DFT results

We ran r²SCAN on hexagonal Y$_3$AuIn$_3$Ge$_2$ (space group No. 189) and found that its In–Ge nearest-neighbor distance is 2.83 Å, its Au–In nearest-neighbor distance is 2.84 Å and its Y–Au nearest-neighbor distance is 3.02 Å.
We ran r²SCAN on cubic ScNiPdZn (space group No. 216) and found that its Ni–Zn nearest-neighbor distance is 2.67 Å, its Sc–Ni nearest-neighbor distance is 2.67 Å and its Sc–Pd nearest-neighbor distance is 2.67 Å.
We ran r²SCAN on CaAu2InAl (space group P4/nmm) and found that its plasma frequency is 5.37 eV, its root-mean-square Fermi velocity is 7.88 ×10⁵ m/s, its electrical resistivity times electron MFP is 14.1 ×10⁻¹⁶ Ω m², its lowest Drude plasma frequency is 3.44 eV, its plasma frequency along the direction where it is highest is 6.11 eV and its figure of merit ρλ along the optimal transport axis is 11.0 ×10⁻¹⁶ Ω m².
We ran r²SCAN on cubic NiCr$_2$S$_4$ (space group No. 227) and found that its spectral reflectance R(λ) at 450 nm is 33 %, its spectral reflectance R(λ) at 550 nm is 33 %, its spectral reflectance R(λ) at 633 nm is 30 % and its spectral reflectance R(λ) at 650 nm is 29 %.
When trigonal CoGeTeO$_6$ (space group No. 163) is calculated with r2SCAN+U, the ⟨V$_{Bader}$⟩(Co) is 9.7 Å³, the ⟨V$_{Bader}$⟩(Ge) is 6.0 Å³, the ⟨V$_{Bader}$⟩(Te) is 8.4 Å³ and the ⟨V$_{Bader}$⟩(O) is 12.1 Å³.
When Ca2Ni4RhSb3 (space group P-4m2) is calculated with r²SCAN, the Ca 3d PDOS at E$_F$ (states/eV/Ca atom) is 0.30, the Ni 3d PDOS at E$_F$ (states/eV/Ni atom) is 0.94, the Rh 4d PDOS at E$_F$ (states/eV/Rh atom) is 1.55, the Sb 5s PDOS at E$_F$ (states/eV/Sb atom) is 0.041 and the Sb 5p PDOS at E$_F$ (states/eV/Sb atom) is 0.45.
When monoclinic CsCeSnSe$_3$ (space group No. 11) is calculated with r2SCAN+rVV10, the local magnetic moment on Ce is 1.01 μ_B.
We ran r²SCAN on trigonal La$_3$In$_2$Al (space group No. 164) (remark: metallic, and in good metals electrons carry most of the heat) and found that its bulk modulus divided by modulus of rigidity is 2.08, its v$_l$ is 3.70 km/s, its transverse sound velocity is 2.00 km/s, its mean sound velocity v$_m$ is 2.23 km/s, its Debye temperature θ$_D$ is 214 K and its minimum lattice contribution to the thermal conductivity is 0.44 W/m-K.
When monoclinic Na$_3$Sc$_2$InO$_6$ (space group No. 12) is calculated with HSE06, the calculated VBM–CBM gap is 5.2 eV.
We ran r²SCAN on MnIr4Ga3 (space group I4/mmm) and found that its Ir–Ga nearest-neighbor distance is 2.59 Å and its Mn–Ir nearest-neighbor distance is 2.64 Å.
When monoclinic C$_8$H$_3$Cl$_2$CuNO$_4$ (space group No. 14) is calculated with r2SCAN+rVV10, the valence-band separation E$_{v1}$ − E$_{v2}$ within the VBM spin channel is 0.00 eV.
We ran r²SCAN on tetragonal Ba$_2$Au$_4$AlSn$_3$ (space group No. 115) and found that its Al quadrupolar coupling constant C$_Q$ (absolute value) is 4.48 MHz and its Al NQR frequency ν$_{NQR}$ (highest line) is 1.34 MHz.
We ran r²SCAN on AuIn (space group Cmcm) and found that its DOS at E$_F$ with SOC is 0.28 per eV per atom.
We ran r²SCAN on trigonal YMg$_2$S$_3$ (space group No. 164) and found that its wavelength of the dip in R(λ) is 540 nm and its minimum reflectance of the dip is 9 %.
When monoclinic Tl$_3$ScU$_2$Se$_6$ (space group No. 12) is calculated with r2SCAN+rVV10 shifted to the HSE06 gap, the zero-frequency electronic refractive index is 3.07, the high-frequency relative permittivity is 9.42, the index of refraction at 589 nm is 2.37, the birefringence Δn at long wavelengths is 0.358, the birefringence value (Δn) at λ = 589 nm is 1.073 and the direct absorption edge (α = 1 μm⁻¹) is 1.37 eV.
We ran r2SCAN+rVV10 on Na3Bi2NpSe6 (space group C2/m) and found that its b-axis electron effective mass is 0.45 m₀, its electron effective mass along a is 0.46 m₀ and its out-of-plane (⊥ ab) electron effective mass m* is 16 m₀.
When Cr2(CN2)3 (space group R-3c) is calculated with r²SCAN, the DOS effective mass m$_d$* of the conduction band is 4.4 m₀, the conduction band effective density of states N$_c$ at room temperature is 2.3e+20 cm⁻³, the CB1–CB2 separation within the CBM spin channel is 0.00 eV, the spin splitting between the conduction band edges is 0.23 eV, the effective mass of holes is 1.1 m₀ and the valence-band density-of-states effective mass is 3.5 m₀.
We ran r²SCAN on cubic LiNpF$_6$ (space group No. 225) and found that its N$_V$ (300 K) is 9e+20 cm⁻³, its valence-band separation E$_{v1}$ − E$_{v2}$ within the VBM spin channel is 0.49 eV and its energy separation between the spin-up and spin-down valence-band maxima is 2.72 eV.
We ran r2SCAN+rVV10 on orthorhombic La$_4$AlSbN (space group No. 63) and found that its DOS(E$_F$) is 0.70 per eV per atom.
When tetragonal FeRh$_4$Zn$_2$Sn (space group No. 123) is calculated with r²SCAN, the net magnetization is 0.6 μB per atom.
When orthorhombic CdP$_3$ (space group No. 59) is calculated with r²SCAN, the visible light transmission (VLT) through a 10 nm film is 67 %, the width of the hyperbolic region is 1.65 eV and the ⟨ε$_2$^inter⟩ (800–2500 nm) is 0.57.
When double perovskite Ca$_2$AlTaO$_6$ is calculated with r²SCAN, the heat of formation is -3.4 eV per atom.
We ran r2SCAN+rVV10 shifted to the HSE06 gap on orthorhombic K$_2$ZnCl$_4$ (space group No. 62) and found that its direct absorption edge (α = 1 μm⁻¹) is 6.04 eV, its calculated optical absorption onset relative to E$_g$ is 0.08 eV, its direct absorption edge (α = 10 μm⁻¹) is 6.77 eV, its coefficient of direct absorption for 589 nm light is 0.00 per μm and its limiting efficiency of a 0.5-micrometre-thick solar cell based on the direct absorption spectrum is 0.0 %.
When monoclinic Sr$_2$IrSn$_2$ (space group No. 12) is calculated with r²SCAN, the ⟨ε$_2$^inter⟩ (800–2500 nm) is 20.